crystal, method, energy ΔE above the quartz-type phase [kJ/mol per T]
cancrinite-type SiO2 at 8 bar and 400 K, PBE-D3(BJ), 10.4